Crystal, Space group, Case, Method, Remark, Top optical phonon [cm⁻¹]
La2OS2, P4/nmm, -, rVV10, without LO-TO splitting, 467
ordered Al0.25In0.75P0.5As0.25Sb0.25, "P1, triclinic", uniaxially strained by -1% along [010], r2SCAN meta-GGA, without LO-TO splitting, 406